crystal  symmetry  functional  average energy of the filled Cu d states [eV]
CuPd2Pt  Cmmm  r2SCAN meta-GGA  -1.88
Rh2CuPb  Fm-3m  r2SCAN meta-GGA  -2.31
Cu4Pd4Pt3  Immm  r2SCAN meta-GGA  -2.20